detailed balance with unit sticking on rev-vdW-DF2 predicts that a CH3C(CH2)NH2 surface species on NiSi(010) with Ni and Si in the outermost layer (axis lengths b < a < c) (remark: this method missed its lab check on binding energies) has a common logarithm of the desorption rate coefficient k_des in s⁻¹ at 200 °C of -5.6, a common logarithm of the desorption rate coefficient k_des in s⁻¹ at 300 °C of -1.3 and a common logarithm of the desorption rate coefficient k_des in s⁻¹ at 400 °C of 1.7.
detailed balance with unit sticking on r²SCAN+rVV10//rev-vdW-DF2 predicts that Al(CH3CH(CH2)CH3)2(Me-amd) adsorbed on Al-terminated NiAl(100) (Me-amd: N,N'-dimethylacetamidinate) (remark: the same calculation in rev-vdW-DF2 missed its lab check on binding energies; some starts fell apart, so it may be short-lived) has a common logarithm of the desorption rate coefficient k_des in s⁻¹ at 200 °C of -13.3, a common logarithm of the desorption rate coefficient k_des in s⁻¹ at 300 °C of -7.1 and a common logarithm of the desorption rate coefficient k_des in s⁻¹ at 400 °C of -2.8.
detailed balance with unit sticking on r²SCAN+rVV10//rev-vdW-DF2 gives adsorbed CH3N(CH3)CH2C(CH3)O on θ-CuAl2(101) with mixed Al/Cu termination (remark: the same calculation in rev-vdW-DF2 missed its lab check on binding energies) a common logarithm of the desorption rate coefficient k_des in s⁻¹ at 200 °C of -4.5, a common logarithm of the desorption rate coefficient k_des in s⁻¹ at 300 °C of -0.2 and a common logarithm of the desorption rate coefficient k_des in s⁻¹ at 400 °C of 2.8.
detailed balance with unit sticking on RPBE//rev-vdW-DF2 predicts that Cu(P(CH3)3)(acac) adsorbed on Al/Cu-terminated η2-CuAl(001) (axes b < c < a) (acac: acetylacetonate) (remark: the same calculation in rev-vdW-DF2 missed its lab check on binding energies) has a common logarithm of the desorption rate coefficient k_des in s⁻¹ at 200 °C of 5.1, a common logarithm of the desorption rate coefficient k_des in s⁻¹ at 300 °C of 7.4 and a common logarithm of the desorption rate coefficient k_des in s⁻¹ at 400 °C of 9.1.